Simulation summary

1. V3Ta2WC6 (space group P4mm): r²SCAN+SOC ΔHf -0.48 eV/atom